MS-PBEl gives hexagonal V2CS [#194] a volume of 11.3 Å³ per atom. vdW-DF-cx gives SrMgGe4 [P6/mmm] a volume of 22.2 Å³ per atom.